Computed values

Formula, Symmetry, Theory, Remark, Formation energy from the elements [eV/atom]
ReRb2CsO4, I-4, DFT (LDA), doubtful: it includes the strain energy of another functional's geometry, -1.9
ZnHgMg2Te4, I-42m, DFT (r2SCAN), -, -0.7
SnMoTe4, Cm, optPBE-vdW, -, 0.0
Ag2RhIrCa4N2, I4/mmm, MACE-MPA-0 (machine-learned potential), -, -0.5
SnAlMn, I4mm, DFT (LDA), -, 0.1
MnCs2Cl5Br, I4mm, DFT (r2SCAN), -, -1.7
B4P2BiSb, P-4m2, hybrid DFT (HSE06), -, 0.2
Zn2PdHf, F-43m, DFT (PBEsol), -, -0.4
B5P3BiSb, R3m, DFT (PBEsol), -, 0.2
NiRhRuTa, Pmmm, MACE-MPA-0 (machine-learned potential), -, -0.4
TiAl2CaO6, R3, vdW-DF-cx, doubtful: it includes the strain energy of another functional's geometry, -3.3
Ga2Se5, I4/m, DFT (PBEsol), -, -0.4